Simulation summary

the OH⁺ + Ta(OH)2 + 2e⁻ fragmentation channel of gas-phase Ta(OH)3 under electron impact was studied in PBE0-D3(BJ)//ωB97X-D3(BJ) (remark: not checked against measurements; a ground state's spin is unsure), where its minimum energy thermochemically required for the reaction at 0 K equals 18.12 eV.
Within ωB97M-V/SMD//B3LYP-D4, the first intermediate in the aqueous cleavage of the B-O bond of B(OH)2-OSi(OH)3 (a cluster model of borosilicate glass) by H2F3⁻ (3 further explicit waters, etchant at 1 mol/L, associative path; at this point: adduct) is found to have a Wiberg bond index (WBI) for the B-O bond to the departing group of 0.79, a partial charge on the central B from IAO population analysis of 0.94 e, a partial charge on the leaving oxygen from intrinsic atomic orbital analysis of -0.92 e and a Wiberg bond index (WBI) for the new B-F bond of 0.69.
Within r2SCAN molecular dynamics, the recoil ejection of SiF from the surface of dimerized Si(100) (2×1) carrying 1.7 F atoms/nm² on former H sites of an adlayer of one H per dimer atom (whole SiF group kicked along the outward surface normal, 3 Si–Si bonds to the surface, group's Si atom 1.51 Å below the topmost atom, 1.18 nm² cell, 0 K) (remark: this method missed its lab check on differences between elements' cohesive energies; the threshold for a recoil of one of its atoms alone could be quite different) is found to have a minimum recoil kinetic energy needed to escape the surface of 8.46 eV and a threshold recoil energy divided by the unrelaxed removal energy of 1.32.
Within RPBE//rev-vdW-DF2, CoSi(100) slab, Co/Si-terminated, with adsorbed atomic Cl (remark: the same calculation in rev-vdW-DF2 missed its lab check) is found to have a binding energy to the surface (negative if bound) of -3.01 eV and a formation energy relative to HCl(g) and H2(g) of -0.81 eV.
Within r2SCAN+rVV10, an inhibitor layer of butanethiol (bound by BuSH + OH* → C4H9S* + H2O) on non-crystalline SiO2 with 4.1 surface OH groups per square nanometer (1.45 nm² of surface per supercell) (remark: this method missed its lab check on layers' densities and losses; one patch of a glass that a learned potential made; the full layer is unfavourable at 200 °C and 100 Pa; the slab has a lower form; this layer may not form) is found to have a saturation coverage, until sites run out or further molecules gain over 0.5 eV less than the first of 3.4 molecules per nm².
wz-AlN with a cation-site Sc concentration of 33.3% ((0001) film, -3% biaxial strain, one Al32Sc16N48 SQS, lowest-barrier unconstrained switching path found, 48 f.u.) was studied in r2SCAN+rVV10 (remark: not checked against measurements), where its energy barrier to polarisation reversal, ΔEb equals 68.8 meV per formula unit.
LuIrGe (Pnma) (r2SCAN-relaxed structure, b < a < c) was studied in HSE06 + Boltzmann transport with a constant mean free path (remark: the same calculation in r2SCAN missed its lab check; the mean Hall coefficient's sign depends on the scattering that is assumed), where its ordinary low-field Hall coefficient RH for B ∥ a at 295 K (negative for electrons) equals 11.8 ×10⁻¹⁰ m³/C, its ordinary Hall coefficient R0 at 295 K in a weak field parallel to b (negative for electron-like carriers) equals 1.69 ×10⁻¹⁰ m³/C, its ordinary weak-field Hall coefficient at 295 K with the field along the c axis (negative for electron-like carriers) equals -18.5 ×10⁻¹⁰ m³/C and its directional mean of the ordinary Hall coefficient for ωcτ ≪ 1 at 295 K (RH < 0 for electrons) equals -1.67 ×10⁻¹⁰ m³/C.
An In atom (bonded to 5 O; 3.76 Å from the defect) at an O vacancy holding one H (charge +1; as H on metal; the missing O was bonded to 2 In and 2 Zn; nearest metals Zn at 2.2 Å, In at 2.2 Å, Zn at 2.6 Å, Zn at 2.6 Å and In at 2.7 Å) in amorphous In-Ga-Zn oxide (In:Ga:Zn = 5:1:6) was studied in r2SCAN (remark: not checked against measurements; a learned potential made the glass; without the cell's charged background, about 0.2 eV higher per unit of positive charge; with the core hole its sign may differ), where its initial-state ΔBE(In 1s) vs. the In mean in the defect-free film equals -0.08 eV and its initial-state chemical shift of the In 1s XPS binding energy from the same atom's defect-free value equals -0.06 eV.
An O atom (in C6H15O3Si; bonded to C and Si, and to Al of the surface) of reacted Si(OEt)4 (split into C6H15O3Si (on Al and Ru) and C2H5O (on Al and Ru)) on pristine RuAl(110) (θ = 1.00 nm⁻²) was studied in r2SCAN ΔSCF on r2SCAN+rVV10 geometries (remark: not checked against measurements; other products may be lower), where its core-level O 1s binding-energy shift (relative to O bonded to C and Si in gaseous Si(OEt)4, after adding the adsorbate-free surface's work function) equals -0.45 eV, its initial-state part of the O 1s shift (relative to O bonded to C and Si in gaseous Si(OEt)4, after adding the adsorbate-free surface's work function) equals 2.04 eV and its final-state (screening) part of the O 1s shift (relative to O bonded to C and Si in gaseous Si(OEt)4, after adding the adsorbate-free surface's work function) equals -2.49 eV.
Within r2SCAN, polar Pca2₁ ZrO2 containing Al on 6.25% of cation sites together with compensating O-site vacancies on 1.56% of O sites (film orientation (111), biaxial strain -1%, alloy model: one Zr30Al2O63 SQS, domain state: single, tensor axes: 1 = long axis, 3 = P direction from the fluorite reference) (remark: not checked against measurements; the polar phase is strongly distorted) is found to have an elastic stiffness C44 of 67 GPa, an elastic stiffness C55 of 33 GPa and an elastic stiffness C66 of 71 GPa.
Within rev-vdW-DF2//r2SCAN+rVV10, the etch step *TiCl + *O + HF(g) + HF(g) → *TiCl-F + *O-H + HF(g) (HF splitting its H-F bond over TiCl and O, with a second HF as the proton's relay) on chlorinated rutile TiO2(110), with 2.6 terminal Cl and 2.6 bridging Cl per nm² (1.15 nm² cell) (remark: not checked against measurements; includes the strain of a crowded layer; sensitive to the slab's thickness) is found to have a pre-reaction coadsorption energy of both molecules, negative when bound of -1.19 eV.
Cleavage along the (0001) plane of Co (P6_3/mmc) (interlayer spacing 1.98 Å at the cleavage plane) was studied in PBEsol, where its largest magnetic moment on any atom after rigid separation by 0.15 Å equals 1.67 μB, its largest magnetic moment on any atom after rigid separation by 0.3 Å equals 1.70 μB, its largest magnetic moment on any atom after rigid separation by 0.45 Å equals 1.73 μB, its largest magnetic moment on any atom after rigid separation by 0.54 Å equals 1.74 μB, its largest magnetic moment on any atom after rigid separation by 0.6 Å equals 1.75 μB and its largest magnetic moment on any atom after rigid separation by 0.8 Å equals 1.76 μB.